Calculated properties

We ran HSE06-D3(BJ)//r2SCAN+rVV10 on the reaction O-AlMe2* + OH → O-AlMe(OH)* + Me (ligand's substitution by a radical; following O-H* + AlMe3 → O-AlMe2* + CH4; the grafted Al is bonded to one O and one OH of the surface) on hydroxylated α-cristobalite SiO$_{2}$(101) (single silanols, 4.9 OH/nm²) (calculated in a cell of 1.63 square nanometers) (remark: not checked against measurements; an electron probably moves on adsorption; the surface has already gained unpaired spins) and found that its adsorption energy before reaction (negative if bound) is -2.13 eV.
We ran r2SCAN+rVV10 on the etch step (*Si)3SiBr + Br2(g) → (*Si)2SiBr2 + *SiBr (Br2 breaking the Si-Si back bond) on Si(111) with every top Si atom bearing a single Br (simulation cell with a 1.15 nm² cross-section parallel to the surface) (remark: not checked against measurements) and found that its adsorption energy before reaction (negative if bound) is -0.23 eV.
We ran r2SCAN+rVV10 on the reaction PH3(g) + H* → PH2* + H2(g) (exchange with a surface group; the two bonds swap partners) at a surface Si atom on Si$_{0.5}$Ge$_{0.5}$(001) 2×1, H-covered, strained to Si, −2.0% (cell cross-section 2.36 nm² parallel to the surface) (remark: not checked against measurements; one random arrangement of the alloy) and found that its adsorption energy before reaction (negative if bound) is -0.22 eV, its reaction energy (from the separated reactants to the separated products) is -0.28 eV, its reaction energy (from the separated reactants to the adsorbed products, before desorption) is -0.31 eV and its desorption energy of the gaseous product is 0.03 eV.